Calculated properties

Ca2Pd6Sn (P-3), neutral O interstitial, 27-atom cell by r2SCAN => DOS within ~0.4 eV of E_F 0.396 states/eV per atom
Ca2Pt4ZnSn3 (P-4m2, no. 115), neutral native Zn interstitial, 30-atom supercell by optB88-vdW => DOS within ~0.4 eV of E_F 0.454 states/eV per atom